Calculated properties

Formula; Case; Method; Remark; Initial-state O 1s binding-energy shift (relative to its element's mean in the defect-free film) [eV]; Initial-state O 1s binding-energy shift (relative to the same atom without the defect) [eV]
amorphous InGaZnO4 generated with a cooling rate of 270 K/ps; "O atom (bonded to 2 Ga and 1 Zn; 3.55 Å from the defect) at an O vacancy holding two H (charge 0; as two H on metals; the missing O was bonded to 2 In and 2 Zn; nearest metals Zn at 1.8 Å, Zn at 2.0 Å, In at 2.2 Å, Ga at 3.4 Å and Ga at 3.5 Å)"; DFT-r2SCAN; "not checked against measurements; a learned potential made the glass; includes a lasting rearrangement of the glass; with the core hole its sign may differ"; -0.15; -0.27